Calculations on AlInCu2O4 (P-3m1, No. 164) with HSE06 yield a computed band gap of 2.2 eV.